crystal; space group; system; functional; remark; result
silicon carbide; P6_3mc, no. 186; recoil event initiated on the silicon sublattice, 4H polytype, PKA on one of the inequivalent sites with 4 C nearest neighbors, 192-atom supercell at 0 K, recoil along [0.83 -1 0.17 -0.06], 51° from the direction to a bonded neighbor, impact parameter 0.6 Å with the C atom 3.6 Å ahead, single trajectory at a PKA energy of 51.4 eV; r2SCAN molecular dynamics; -; "distance of the struck atom from its site (at 36.64 fs) 3.11 Å; distance of the struck atom from its site (at 55.07 fs) 3.48 Å; distance of the struck atom from its site (at 82.13 fs) 3.71 Å; distance of the struck atom from its site (at 123.72 fs) 4.07 Å; distance of the struck atom from its site (at 185.9 fs) 3.84 Å; distance of the struck atom from its site (at 276.83 fs) 3.02 Å"
pristine (0001) facet of Co; -; ordered monolayer of the phosphonic acid C11H23O3P (R-PO(OH)2 → RPO3H* + ½ H2, R = undec-10-enyl); rev-vdW-DF2; this kind of calculation missed its lab check; packing density with the lowest energy per molecule (out of 3.17, 3.81 and 4.76) 4.76 molecules/nm²
Si(100)-(2×1):NH2,H (1 NH2 + 1 H per dimer, all NH2 on one side of the row); -; reaction N-H* + MgCp2 → N-Mg(C5H5)* + CpH (first ligand exchange), slab area 1.18 nm² per cell; r2SCAN+rVV10; -; "zero-point correction to the activation barrier (from the adsorbed state) -0.14 eV; zero-point correction to the transition-state energy (relative to the separated reactants) -0.13 eV; zero-point correction to the reaction energy (from the separated reactants to the separated products) -0.04 eV"
isolated neutral Na–Mn atom pair; -; lowest-energy state found, separate α and β spatial orbitals; scalar-relativistic LDA; unlike r2SCAN's; "net number of unpaired spins (0.3 Å apart) 0.00; net number of unpaired spins (1.2 Å apart) 2; net number of unpaired spins (1.3 Å apart) 2; net number of unpaired spins (2.6 Å apart) 4"
bare Cu(111); -; "Cl atom (bonded to B, and to Cu of the surface; one of 3 alike) of intact adsorbed BCl3, coverage 1.14 per nm²"; r2SCAN on r2SCAN+rVV10 geometries; -; "Bader charge of Cl (ground state) -0.66 e; Bader charge of Cl (with the core hole, counting its charge) -0.06 e; adsorbate's gain of Bader electrons with the core hole (which overstates the charge transfer) 0.59"
the first transition state in the aqueous cleavage of the B-F bond of [B(OH)3-F]⁻ by acid hydrolysis with H3O⁺; -; "3 further explicit waters, etchant at 1 mol/L, dissociative path; at this point: B-F breaks and H transfer"; ωB97M-V/SMD//B3LYP-D4; -; "B-F Wiberg bond order (bond to the leaving group) 0.29; intrinsic atomic orbital charge on the central B 0.94 e; intrinsic atomic orbital charge on the leaving F -0.58 e"
bixbyite indium oxide; Ia-3, no. 206; V_In–Hf_In, charge -2, on the In site with 6 O at 2.18 Å and the In site with 6 O at 2.13 to 2.23 Å, atom: Hf with 6 O at 1.97 to 2.24 Å, part of the defect; PBEsol ΔSCF on r2SCAN geometries; "such values missed their lab check, which had only other elements; the frozen core may make Hf's shifts 10 to 20% too large"; core-level Hf 4f binding-energy shift (relative to Hf on In's site at charge +1) -1.29 eV
α-quartz silica; P3_221, no. 154; N_O–As_Si, charge +1, spin 1/2, about C1 symmetry, nucleus: O with 2 Si at 1.60 to 1.62 Å, 2.67 Å from the atom with the most spin; HSE06; -; "principal ¹⁷O hyperfine value (smallest in size) 5.22 MHz; principal ¹⁷O hyperfine value (middle in size) 5.28 MHz; principal ¹⁷O hyperfine value (largest in size) -18.2 MHz; core-polarization part of the isotropic ¹⁷O hyperfine coupling 6.31 MHz"
clean (110) surface of tungsten; -; "H2 adsorbed on a full inhibitor layer of acetylacetone (enol) (bound by Hacac → C5H7O2* + ½ H2; 2.7 per nm²), simulation cell cross-section 1.48 nm²"; r2SCAN+rVV10; -; "change in the cell's dipole moment on adsorption (positive if its positive end points outward) 0.00 e Å; change in work function on adsorption 0.01 eV; zero-point correction to the adsorption energy 0.04 eV; harmonic entropy of adsorption (250 °C, 1 bar) -64 J/(mol K)"
near-interface regular Al–O bond, a-Al2O3 on a-InGaZnO4; -; 0.8 Å into the amorphous Al2O3 from interface 2, total charge 0, reaction: Al-O + H2 → Al-H + H-O; r2SCAN + harmonic transition-state theory; "one path at one site in one model; a doubtful saddle; no saddle lies above both ends; only H's modes are counted; no tunnelling; not checked against measurements"; "kinetic isotope effect on the forward rate, hydrogen over deuterium (at 125 °C) 1.3; kinetic isotope effect on the forward rate, hydrogen over deuterium (at 400 °C) 1.3"
wurtzite Al0.75Sc0.25N:Zn (6.25% of cation sites) with compensating N vacancies (2.08% of N sites); -; zero external stress, random alloy modelled by one Al33Sc12Zn3N47 SQS, no domain walls; LDA; not checked against measurements; "piezoelectric constant e33 2.24 C/m²; piezoelectric constant e31 -0.68 C/m²; piezoelectric constant e15 -0.32 C/m²; piezoelectric constant e31,f of a clamped film -1.94 C/m²"
TS2 for Ga–N bond cleavage in Ga(OH)2(H2O)-NHGa(OH)2(H2O) (GaN cluster model) by aqueous H2PO4⁻; -; "3 further explicit waters, etchant at 1 mol/L, a path on which the metal first binds the new group; at this point: Ga-N breaks"; B3LYP-D4/C-PCM; -; "Ga-N distance (bond to the leaving group) 2.852 Å; magnitude of the imaginary frequency 153 cm-1"